Calculated properties

crystal & space group & case & theory & remark & result \\
\hline
SrAl4O7 & C2/c & O vacancy, site 4e at 0 0.47 0.25 & DD-RSH-CAM & further charges may be stable & transition level (+2/0) above E$_{v}$ 4.97 eV; transition level (+2/0) below E$_{c}$ 3.08 eV \\
trigonal BaMg$_{2}$P$_{2}$ & P$\bar{3}$m1, No. 164 & missing P atom (VP) & HSE06 hybrid DFT & further charges may be stable & triple donor level (+3/+2) above E$_{v}$ 0.12 eV; triple donor level (+3/+2) below E$_{c}$ 1.67 eV; double donor level (+2/+1) above E$_{v}$ 0.60 eV; double donor level (+2/+1) below E$_{c}$ 1.19 eV; donor level (+1/0) above E$_{v}$ 1.76 eV; donor level (+1/0) below E$_{c}$ 0.03 eV \\
tetragonal Ba$_{3}$Hf$_{2}$O$_{7}$ & I4/mmm, No. 139 & O interstitial (O$_\text{i}$) & r2SCAN with HSE06 band edges & - & transition level (0/-2) above E$_{v}$ 2.50 eV; transition level (0/-2) below E$_{c}$ 2.69 eV \\
monoclinic BiInS$_{3}$ & P2$_{1}$/m, No. 11 & missing S atom (VS), site 2e at 0.75 0.25 0.48 & DD-RSH-CAM & further charges may be stable & transition level (+2/0) above E$_{v}$ 1.17 eV; transition level (+2/0) below E$_{c}$ 0.91 eV \\